Computed values

* OsMnSi2 [P21, no. 4], 3 GPa: GGA-PBEsol maximum distance from Os to its first-shell neighbors 2.853 angstrom, relative change in volume ΔV/V0 -1.195 %